First-principles data

With DLPNO-CCSD(T)/CBS//B3LYP-D4 plus ωB97M-V/SMD solvation, we obtain for the combined attack of HF and H$_3$O⁺ on a SiF$_3$-OSiH$_3$ cluster representing SiO$_2$ with Si–O bond rupture in aqueous medium (3 additional explicit water molecules, 1 M preassociated etchant, associative pathway) (remark: this method missed its lab check) a Gibbs energy barrier at 25 °C (largest rise from the reactants or any minimum reached first) of 46.7 kJ/mol and a log10 of the Eyring rate per bond in s⁻¹ (25 °C, 1 mol/L of preassociated etchant) of 4.6. Calculations on an isolated pair of neutral B and C atoms (lowest electronic state found, head-on collision, by centre-of-mass energy) with scalar-relativistic ωB97M-V (remark: not checked against measurements) yield a distance of closest approach (at 1000 eV) of 0.1768 Å and a distance of closest approach (at 3000 eV) of 0.0878 Å. Calculations on an O atom (bonded to 1 In, 1 Ga and 1 Zn; 2.86 Å from the defect) at an O vacancy holding one H (charge +1; as H on metal; the missing O was bonded to 1 In, 1 Ga and 1 Zn; nearest metals Ga at 1.8 Å, Zn at 2.0 Å, In at 2.5 Å, Zn at 3.3 Å and In at 3.8 Å) in amorphous In-Ga-Zn-O (In:Ga:Zn = 5:1:6) with HSE06 on r2SCAN geometries (remark: such values missed their lab check; a learned potential made the glass) yield a quadrupole coupling C_Q of ¹⁷O of -4.38 MHz. Calculations on one triplet O2 molecule in amorphous SiBCN with 8% H (modelled as Si28B24N54C8H10) with transition-state theory on r2SCAN on r2SCAN+rVV10 geometries (remark: not checked against measurements; the glass is a bond-switching model; the search can miss sites where the gas takes an electron or reacts; may hold only below about 10^5 Pa; for the intact gas, which may also react with the glass; may be too low, as a cell with no path isn't counted; uncertain by an order of magnitude or more; a real film may be far more permeable; in some cells another electronic state may be lower, or the gas reacts beyond the saddle, or counted from a lower form of the glass, or the gas is partly an ion, which semilocal DFT favours, or some of the gas's spin passes to the glass) yield a log10 of the permeability in mol/(m s Pa) (dilute gas, 25 °C, median over 4 cells) of -38.5. With transition-state theory on optB88-vdW//r2SCAN+rVV10 (no better than guessing on published processes), we obtain for the initial uptake of MoCl5 with no inhibitor on TiN(111), with a full layer of NH in the places of the next N versus amorphous SiO2 with 4.1 OH per nm² (precursor pressure at the surface 10 Pa) (remark: r2SCAN+rVV10 missed its lab check on sticking probabilities; first steps on ideal surfaces, not a film's selectivity; one patch of a glass that a learned potential made; the slab has a lower form; this approach missed its lab check on selectivity; uptake on NH-covered TiN may be too high; uptake on SiO2 may be too low) a log10 of the uptake rate on NH-covered TiN over that on SiO2 (250 °C) of 0.0, a log10 of the uptake rate on NH-covered TiN over that on SiO2 (400 °C) of -0.5 and a log10 of the uptake rate on NH-covered TiN over that on SiO2 (550 °C) of -0.5. Calculations on Li replacing C (Li$_{\mathrm{C}}$) in 4H-silicon carbide (4H, C(k) site, q = +3, off-center Li (vacancy-interstitial-like), no phonon-carrier scattering, n$_{def}$ = 1×10²⁰ cm⁻³, orientational average) with r2SCAN + T-matrix and Boltzmann transport (remark: this method missed its lab check on dopants that give free carriers) yield a lattice thermal conductivity at 300 K (with only the defect's mass change) of 424 W/(m K). Calculations on splitting of chemisorbed CHCHCHC into adsorbed CHCHCC and a hydrogen adatom on Si-terminated CoSi$_2$(111) with rev-vdW-DF2 (remark: this method missed its lab check) yield an activation barrier from the adsorbed reactant of 1.52 eV. With a mean-field microkinetic model on r2SCAN+rVV10//rev-vdW-DF2 (worse than guessing on published processes), we obtain for thermal ALD of TiSi2 on Si-terminated C54-TiSi2(111) from Ti(N(CH3)2)4, then SiH2Cl2 (doses: 10 Pa for 2 s then 100 Pa for 10 s, with 5 s purges) (remark: this model missed its lab check; growth from the precursor alone may be false; the model has no sink for the precursor's carbon, so any that stays limits growth; saturation is unsure, as dense layers rebuild the surface; no growth of TiSi2, with solid SiC favoured; that may be false, as this functional puts deposition too far uphill) a net Si growth per cycle (100 °C) of 0.00 atoms/nm², a net Ti growth per cycle (100 °C) of 0.00 atoms/nm², a net Si growth per cycle (200 °C) of 0.016 atoms/nm² and a net Ti growth per cycle (200 °C) of 0.0079 atoms/nm². With r2SCAN+rVV10//rev-vdW-DF2, we obtain for the reaction 3 RhCl(PF3)2(g) + 11/6 Si3H8(g) → Rh3Si4(s) + 6 PF3(g) + 3/2 SiCl2(g) + 22/3 H2(g) (remark: this method missed its lab check, putting depositions too far uphill) an electronic reaction energy of -5.03 eV, a reaction free energy with each gas at 1 bar (200 °C) of -11.33 eV, a reaction free energy with each gas at 1 bar (300 °C) of -12.49 eV and a reaction free energy with each gas at 1 bar (400 °C) of -13.64 eV. Calculations on Si on Zr's site in Al3Zr (I4/mmm) (D023 structure) with RPBE + defect scattering theory (remark: not checked against measurements) yield a residual resistivity in the dilute limit (averaged over directions) of 23.9 μΩ cm per at.%. Calculations on a Si atom (bonded to 3 C and Cl) of intact adsorbed SiMe3Cl on clean Ru(0001) (adsorbate coverage of 0.99 per nm²) with r2SCAN+rVV10 (remark: at best metastable, as a reacted form is lower) yield a shortest bond length Si-C of 1.85 Å, a longest bond length Si-C of 1.86 Å, a bond length Si-Cl of 2.14 Å and a height above the adsorbate-free surface's top heavy atom of 3.9 Å. Calculations on the gas-phase reaction Ti(NHEt)(NMe2)3 → TiH(NMe2)3 + HN=CHMe with ωB97M(2)//PBE0-D3(BJ) (remark: not checked against measurements; the saddle lies below the separated products) yield an activation enthalpy at 298 K (one step) of 175.3 kJ/mol.